{"compound": "PuS2I2", "space_group": "C2/m, monoclinic", "method": "HSE06", "calculated minimum direct band gap [eV]": 1.36}
{"compound": "cesium telluride Cs2Te2", "space_group": "Pbam, orthorhombic", "method": "HSE06", "calculated minimum direct band gap [eV]": 1.92, "calculated energy gap including spin-orbit interaction [eV]": 1.74, "calculated SOC-corrected minimum direct gap [eV]": 1.82}
{"compound": "Na2LiCuO2", "space_group": "P42/mnm", "method": "HSE06", "calculated minimum direct band gap [eV]": 3.92, "calculated energy gap including spin-orbit interaction [eV]": 3.68}
{"compound": "Li4MnFe3(BO3)4", "space_group": "P1, triclinic", "method": "HSE06", "calculated minimum direct band gap [eV]": 3.62}
{"compound": "lithium iron oxide Li7Fe5O12", "space_group": "C2, monoclinic", "method": "HSE06", "calculated minimum direct band gap [eV]": 1.69}
{"compound": "europium tantalum oxide EuTa2O6", "space_group": "Pnma, orthorhombic", "method": "HSE06", "calculated minimum direct band gap [eV]": 0.92}
{"compound": "strontium plutonium sulfide Sr2PuS4", "space_group": "Pbam, orthorhombic", "method": "HSE06", "calculated minimum direct band gap [eV]": 1.74}
{"compound": "Ag2AuAsS4", "space_group": "I-4, tetragonal", "method": "HSE06", "calculated minimum direct band gap [eV]": 0.91, "calculated energy gap including spin-orbit interaction [eV]": 0.82, "calculated SOC-corrected minimum direct gap [eV]": 0.82}
{"compound": "cesium thallium vanadium fluoride CsTl2V3F12", "space_group": "R-3m, rhombohedral", "method": "HSE06", "calculated minimum direct band gap [eV]": 3.18, "calculated energy gap including spin-orbit interaction [eV]": 3.18}
{"compound": "francium rubidium vanadium fluoride Fr2RbVF6", "space_group": "R-3m, rhombohedral", "method": "HSE06", "calculated minimum direct band gap [eV]": 3.72, "calculated energy gap including spin-orbit interaction [eV]": 3.70}
{"compound": "Sc2Pd2BiSb", "space_group": "Pm", "method": "HSE06", "calculated minimum direct band gap [eV]": 0.39, "calculated energy gap including spin-orbit interaction [eV]": 0.29, "calculated SOC-corrected minimum direct gap [eV]": 0.30}
{"compound": "Li2Cr5(PO4)4", "space_group": "P-1, triclinic", "method": "r2SCAN+U", "calculated minimum direct band gap [eV]": 2.24}